DFT results

| Crystal | Space group | Case | Method | Remark | Mean outward relaxation of the nearest neighbours around the defect [Å] | Largest atomic shift in the host crystal [Å] |
|---|---|---|---|---|---|---|
| HfPdGe | P6$_3$mc, hexagonal | neutral palladium-on-germanium antisite, 36-atom supercell | DFT (r2SCAN) | - | 0.007 | 0.199 |
| ordered Mg$_{0.1}$Cd$_{0.1}$Zn$_{0.8}$Te | P1, triclinic | neutral missing zinc atom (site 2 of 8), 40-atom supercell | DFT (r2SCAN) | - | -0.095 | 0.127 |
| MgHf$_2$C | P6$_3$/mmc, hexagonal | neutral missing magnesium atom, 32-atom supercell | DFT (r2SCAN) | - | 0.004 | 0.059 |
| Fe$_2$CoGe | P4/mmm, tetragonal | neutral missing iron atom, 32-atom supercell | DFT (PBEsol) | - | -0.033 | 0.072 |
| Mg$_4$HfSnO$_8$ | F$\bar{4}$3m, cubic | neutral missing oxygen atom (next to 1 Hf and 3 Mg), 28-atom supercell | hybrid DFT (HSE06) | - | 0.049 | 0.081 |
| ordered Cd$_{0.8}$Zn$_{0.2}$Se$_{0.2}$Te$_{0.8}$ | I$\bar{4}$m2, tetragonal | neutral tellurium-on-cadmium antisite (next to 2 Se and 2 Te), 30-atom supercell | hybrid DFT (HSE06) | - | 0.136 | 0.400 |
| La$_2$AuZnSi$_2$ | P$\bar{6}$m2, hexagonal | neutral missing gold atom, 24-atom supercell | DFT (r2SCAN) | - | 0.038 | 0.044 |
| Y2IrNiAl | Imm2 | neutral Y-site vacancy, 30 atoms per supercell | DFT (r2SCAN) | - | -0.011 | 0.251 |
| SrY4Se5 | R-3m | neutral Y vacancy (site 1 of 2), 30-atom cell | DFT (r2SCAN) | - | 0.001 | 0.099 |
| Ti$_4$VCrN$_6$ | C2/m, monoclinic | neutral chromium-on-titanium antisite (site 2 of 2), 24-atom supercell | DFT (r2SCAN) | doubtful | -0.021 | 0.075 |
| CaSO4 | I41/a | neutral Ca vacancy, 24-atom cell | DFT (r2SCAN) | - | 0.050 | 0.219 |
| TiSnTaS6 | Cm | neutral S vacancy (next to 2 Sn and 1 Ti), 27-atom cell | r2SCAN+D3(BJ) | - | 0.011 | 0.432 |
| In3GaP3As | P3m1 | neutral As vacancy, 32-atom cell | DFT (r2SCAN) | - | -0.110 | 0.554 |
| ordered Sc$_{0.25}$In$_{0.375}$Ga$_{0.375}$N | Cm, monoclinic | neutral missing gallium atom (site 3 of 3), 32-atom supercell | hybrid DFT (HSE06) | doubtful: the cell, or its vacuum, may be too small for this result | 0.595 | 1.046 |
| FeCoNi$_4$ | Pmm2, orthorhombic | neutral missing cobalt atom, 36-atom supercell | DFT (r2SCAN) | - | -0.017 | 0.063 |
| Sc$_3$ZrO | Pm$\bar{3}$m, cubic | neutral scandium-on-zirconium antisite, 35-atom supercell | DFT (r2SCAN) | - | 0.043 | 0.048 |
| Ag$_2$CuAl$_2$ | R$\bar{3}$m, rhombohedral | neutral missing aluminum atom, 35-atom supercell | DFT (r2SCAN) | - | -0.003 | 0.121 |
| Co$_5$Ge$_3$ | Cmmm, orthorhombic | neutral cobalt-on-germanium antisite (10-fold site), 32-atom supercell | DFT (PBEsol) | - | -0.007 | 0.149 |
| AuCu$_4$Si | C2/m, monoclinic | neutral silicon-on-gold antisite, 24-atom supercell | DFT (r2SCAN) | - | -0.081 | 0.242 |
| Zr$_4$InGe | P4/mcc, tetragonal | neutral indium-on-zirconium antisite, 24-atom supercell | DFT (r2SCAN) | - | 0.088 | 0.115 |
| Sc$_8$Te | P$\bar{6}$2m, hexagonal | neutral missing scandium atom (11-fold site), 27-atom supercell | DFT (r2SCAN) | - | -0.043 | 0.087 |
| Ti$_6$PtNiSi$_8$ | Pm, monoclinic | neutral missing titanium atom (site 3 of 6), 32-atom supercell | DFT (PBEsol) | - | -0.082 | 0.565 |
| MgCd$_5$Te$_6$ | R3, rhombohedral | neutral missing tellurium atom (site 1 of 4), 24-atom supercell | DFT (r2SCAN) | - | -0.404 | 0.819 |
| ordered PbS$_{0.375}$Se$_{0.125}$Te$_{0.5}$ | R$\bar{3}$m, rhombohedral | neutral missing lead atom (next to 3 S and 3 Te), 32-atom supercell | DFT (r2SCAN) | - | 0.140 | 0.318 |